{"formula": "an adlayer of CH3C on Al/Ir-terminated IrAl(110)", "case": "1.02 nm² cell", "xc": "RPBE//rev-vdW-DF2", "remark": "not checked against measurements", "adlayer formation energy per adsorbate at 1.0/nm², with gaseous CH4 and H2 as reference states [eV]": 2.22, "adlayer formation energy per adsorbate at 2.0/nm², with gaseous CH4 and H2 as reference states [eV]": 2.30, "adlayer formation energy per adsorbate at 2.9/nm², with gaseous CH4 and H2 as reference states [eV]": 2.40, "adlayer formation energy per adsorbate at 4.9/nm², with gaseous CH4 and H2 as reference states [eV]": 2.77, "adlayer formation energy per adsorbate at 5.9/nm², with gaseous CH4 and H2 as reference states [eV]": 2.87, "adlayer formation energy per adsorbate at 7.8/nm², with gaseous CH4 and H2 as reference states [eV]": 3.02}
{"formula": "adlayer of EtCp on Ru(10-15)", "case": "1.35 nm² cell", "xc": "optB88-vdW//rev-vdW-DF2", "remark": "not checked against measurements; a forced packing, past saturation", "adlayer formation energy per adsorbate at 3.7/nm², with gaseous CH4 and H2 as reference states [eV]": 5.34, "adlayer formation energy per adsorbate at 4.4/nm², with gaseous CH4 and H2 as reference states [eV]": 5.91}
{"formula": "an adlayer of atomic Br on Al-terminated Al3Ta(110)", "case": "1.4 nm² cell", "xc": "optB88-vdW//rev-vdW-DF2", "remark": "not checked against measurements; the surface itself rearranges; at best metastable in rev-vdW-DF2; may be far too high, as forms that rebuild the surface were set aside", "ΔEf per adsorbate at 9.3 nm^-2 vs. Br2(g), mean [eV]": -1.78}
{"formula": "(CH3)3CN* on Mo(321)", "case": "1.67 nm² cell", "xc": "optB88-vdW//rev-vdW-DF2", "remark": "not checked against measurements", "ΔEf per adsorbate at θ = 0.6 nm⁻² (ref. CH4(g), NH3(g), H2(g)) [eV]": 0.75, "ΔEf per adsorbate at θ = 1.2 nm⁻² (ref. CH4(g), NH3(g), H2(g)) [eV]": 0.73, "ΔEf per adsorbate at θ = 1.8 nm⁻² (ref. CH4(g), NH3(g), H2(g)) [eV]": 0.73, "ΔEf per adsorbate at θ = 2.4 nm⁻² (ref. CH4(g), NH3(g), H2(g)) [eV]": 0.73, "ΔEf per adsorbate at θ = 3.0 nm⁻² (ref. CH4(g), NH3(g), H2(g)) [eV]": 0.81, "ΔEf per adsorbate at θ = 3.6 nm⁻² (ref. CH4(g), NH3(g), H2(g)) [eV]": 0.89}
{"formula": "adlayer of acac on Al-terminated RuAl(100)", "case": "1.61 nm² cell, acac: acetylacetonate", "xc": "r2SCAN+rVV10//rev-vdW-DF2", "remark": "not checked against measurements; a forced packing, past saturation", "ΔEf per adsorbate at θ = 5.6 nm⁻² (ref. CH4(g), H2O(g), H2(g)) [eV]": 5.12}
{"formula": "an adlayer of acac on Al-terminated θ-CuAl2(001)", "case": "1.46 nm² cell, acac: acetylacetonate", "xc": "optB88-vdW//rev-vdW-DF2", "remark": "not checked against measurements; the surface itself rearranges; a forced packing, past saturation", "ΔEf per adsorbate at θ = 4.8 nm⁻² (ref. CH4(g), H2O(g), H2(g)) [eV]": 3.58, "ΔEf per adsorbate at θ = 5.5 nm⁻² (ref. CH4(g), H2O(g), H2(g)) [eV]": 4.43}
{"formula": "(112) facet of tetragonal WSi2, Si-terminated, with adsorbed SiH3", "case": "1.24 nm² cell", "xc": "r2SCAN+rVV10//rev-vdW-DF2", "remark": "not checked against measurements", "adlayer formation energy per adsorbate at 2.4/nm², with gaseous SiH4 and H2 as reference states [eV]": -0.85, "adlayer formation energy per adsorbate at 3.2/nm², with gaseous SiH4 and H2 as reference states [eV]": -0.83, "adlayer formation energy per adsorbate at 4.0/nm², with gaseous SiH4 and H2 as reference states [eV]": -0.77, "adlayer formation energy per adsorbate at 4.8/nm², with gaseous SiH4 and H2 as reference states [eV]": -0.79, "adlayer formation energy per adsorbate at 5.6/nm², with gaseous SiH4 and H2 as reference states [eV]": -0.66, "adlayer formation energy per adsorbate at 6.4/nm², with gaseous SiH4 and H2 as reference states [eV]": -0.59}
{"formula": "Al(CH3) adsorbed on Al/Co-terminated CoAl(110)", "case": "0.91 nm² cell", "xc": "r2SCAN+rVV10//rev-vdW-DF2", "remark": "not checked against measurements; at best metastable in rev-vdW-DF2; a forced packing, past saturation; the slab's lower magnetic state isn't used", "E_f per adsorbate at 11.0 nm⁻² (average, referenced to Al(s), CH4(g) and H2(g)) [eV]": -0.14}
{"formula": "an adlayer of atomic O on Si-terminated ZrSi2(021) (axes c < a < b)", "case": "0.92 nm² cell", "xc": "rev-vdW-DF2", "remark": "not checked against measurements; the surface itself rearranges; lies above a mixture of thinner and denser layers in rev-vdW-DF2", "ΔEf per adsorbate at 6.6 nm^-2 vs. O2(g), mean [eV]": -3.75, "ΔEf per adsorbate at 8.7 nm^-2 vs. O2(g), mean [eV]": -3.70, "ΔEf per adsorbate at 10.9 nm^-2 vs. O2(g), mean [eV]": -3.73, "ΔEf per adsorbate at 13.1 nm^-2 vs. O2(g), mean [eV]": -3.76}
{"formula": "atomic Al adlayer on Co(0001)", "case": "0.85 nm² cell", "xc": "r2SCAN+rVV10//rev-vdW-DF2", "remark": "not checked against measurements; lies above a mixture of thinner and denser layers in rev-vdW-DF2; its magnetic state may differ from rev-vdW-DF2's", "E_f per adsorbate at 7.1 nm⁻² (average, referenced to bulk Al) [eV]": -0.57, "E_f per adsorbate at 16.5 nm⁻² (average, referenced to bulk Al) [eV]": -0.48}
{"formula": "Cp-covered Al/Sc-terminated Al3Sc(111)", "case": "1.16 nm² cell", "xc": "optB88-vdW//rev-vdW-DF2", "remark": "not checked against measurements; the surface itself rearranges", "adlayer formation energy per adsorbate at 3.4/nm², with gaseous CH4 and H2 as reference states [eV]": 4.53}
{"formula": "an adlayer of CH3CH(CH2)CH3 on Al-terminated γ-TiAl(110)", "case": "1.37 nm² cell", "xc": "r2SCAN+rVV10//rev-vdW-DF2", "remark": "not checked against measurements; the slab's lower magnetic state isn't used", "adlayer formation energy per adsorbate at 0.7/nm², with gaseous CH4 and H2 as reference states [eV]": 2.74}
{"formula": "SiH* on Rh(111)", "case": "1.01 nm² cell", "xc": "optB88-vdW//rev-vdW-DF2", "remark": "the surface itself rearranges", "adlayer formation energy per adsorbate at 11.9/nm², with gaseous SiH4 and H2 as reference states [eV]": -1.35}
{"formula": "CH3O adsorbed on Ru/Si-terminated CsCl-type RuSi(110)", "case": "0.97 nm² cell", "xc": "RPBE//rev-vdW-DF2", "remark": "not checked against measurements; the surface itself rearranges; at best metastable in rev-vdW-DF2; may be far too high, as forms that rebuild the surface were set aside", "ΔEf per adsorbate at θ = 10.3 nm⁻² (ref. CH4(g), H2O(g), H2(g)) [eV]": 1.77, "ΔEf per adsorbate at θ = 11.3 nm⁻² (ref. CH4(g), H2O(g), H2(g)) [eV]": 2.03, "ΔEf per adsorbate at θ = 12.3 nm⁻² (ref. CH4(g), H2O(g), H2(g)) [eV]": 2.27}
{"formula": "an adlayer of CH3O on Cu(111)", "case": "0.9 nm² cell", "xc": "rev-vdW-DF2", "remark": "the surface itself rearranges; at best metastable in rev-vdW-DF2; a forced packing, past saturation", "ΔEf per adsorbate at θ = 11.1 nm⁻² (ref. CH4(g), H2O(g), H2(g)) [eV]": 1.62}
{"formula": "an adlayer of CHC on Ni-terminated δ-Ni2Si(100) (axes b < a < c)", "case": "1.05 nm² cell", "xc": "r2SCAN+rVV10//rev-vdW-DF2", "remark": "not checked against measurements; the surface itself rearranges; at best metastable in rev-vdW-DF2", "adlayer formation energy per adsorbate at 11.5/nm², with gaseous CH4 and H2 as reference states [eV]": 4.42}
{"formula": "an adlayer of TaCp on N-terminated ε-TaN(10-11)", "case": "1.12 nm² cell", "xc": "RPBE//rev-vdW-DF2", "remark": "not checked against measurements", "E_f per adsorbate at 0.9 nm⁻² (average, referenced to Ta(s), CH4(g) and H2(g)) [eV]": 5.40, "E_f per adsorbate at 1.8 nm⁻² (average, referenced to Ta(s), CH4(g) and H2(g)) [eV]": 5.45, "E_f per adsorbate at 2.7 nm⁻² (average, referenced to Ta(s), CH4(g) and H2(g)) [eV]": 5.66, "E_f per adsorbate at 3.6 nm⁻² (average, referenced to Ta(s), CH4(g) and H2(g)) [eV]": 5.84, "E_f per adsorbate at 4.5 nm⁻² (average, referenced to Ta(s), CH4(g) and H2(g)) [eV]": 6.46}
{"formula": "adlayer of MoCp on Mo/Si-terminated tetragonal MoSi2(110)", "case": "1.25 nm² cell", "xc": "r2SCAN+rVV10//rev-vdW-DF2", "remark": "not checked against measurements; at best metastable in rev-vdW-DF2", "E_f per adsorbate at 4.0 nm⁻² (average, referenced to Mo(s), CH4(g) and H2(g)) [eV]": 6.01}
{"formula": "adlayer of TiCp on N/Ti-terminated TiN(100)", "case": "1.34 nm² cell", "xc": "optB88-vdW//rev-vdW-DF2", "remark": "not checked against measurements", "E_f per adsorbate at 0.7 nm⁻² (average, referenced to Ti(s), CH4(g) and H2(g)) [eV]": 5.05, "E_f per adsorbate at 2.2 nm⁻² (average, referenced to Ti(s), CH4(g) and H2(g)) [eV]": 4.18, "E_f per adsorbate at 3.7 nm⁻² (average, referenced to Ti(s), CH4(g) and H2(g)) [eV]": 4.35, "E_f per adsorbate at 5.2 nm⁻² (average, referenced to Ti(s), CH4(g) and H2(g)) [eV]": 4.96}
{"formula": "an adlayer of atomic B on Pt(111)", "case": "1.29 nm² cell", "xc": "rev-vdW-DF2", "remark": "the surface itself rearranges; lies above a mixture of thinner and denser layers in rev-vdW-DF2", "adlayer formation energy per adsorbate at 4.7/nm², with gaseous BH3 and H2 as reference states [eV]": -1.76}
{"formula": "an adlayer of atomic O on Si-terminated C49-TiSi2(021) (axes a < c < b)", "case": "1.36 nm² cell", "xc": "RPBE//rev-vdW-DF2", "remark": "not checked against measurements; the surface itself rearranges; lies above a mixture of thinner and denser layers in rev-vdW-DF2", "ΔEf per adsorbate at 9.6 nm^-2 vs. O2(g), mean [eV]": -3.13, "ΔEf per adsorbate at 11.1 nm^-2 vs. O2(g), mean [eV]": -3.16}
{"formula": "layer of O adatoms on ScSi(010) with Sc/Si termination (c < a < b setting)", "case": "1.16 nm² cell", "xc": "rev-vdW-DF2", "remark": "not checked against measurements; the program warned about an electronic state", "ΔEf per adsorbate at 0.9 nm^-2 vs. O2(g), mean [eV]": -4.00}
{"formula": "NH2* on Ir(111)", "case": "1.03 nm² cell", "xc": "r2SCAN+rVV10//rev-vdW-DF2", "remark": "lies above a mixture of thinner and denser layers in rev-vdW-DF2", "adlayer formation energy per adsorbate at 12.6/nm², with gaseous NH3 and H2 as reference states [eV]": 0.01, "adlayer formation energy per adsorbate at 13.6/nm², with gaseous NH3 and H2 as reference states [eV]": 0.12}
{"formula": "F-adatom-covered TiSi(210) (Si-terminated, axes b < c < a)", "case": "0.97 nm² cell", "xc": "r2SCAN+rVV10//rev-vdW-DF2", "remark": "not checked against measurements; lies above a mixture of thinner and denser layers in rev-vdW-DF2", "ΔEf per adsorbate at 6.2 nm^-2 vs. F2(g), mean [eV]": -4.08, "ΔEf per adsorbate at 8.2 nm^-2 vs. F2(g), mean [eV]": -4.02, "ΔEf per adsorbate at 10.3 nm^-2 vs. F2(g), mean [eV]": -3.98, "ΔEf per adsorbate at 12.3 nm^-2 vs. F2(g), mean [eV]": -3.97}